DFT results

Ru5Si3 in Pbam, dilute Os solute by r²SCAN -> Si-site substitutional solution enthalpy of Os -0.05 eV, Si-site substitutional solution enthalpy of Os at solute saturation -0.01 eV, ΔV per Os-for-Si substitution 3.9 Å^3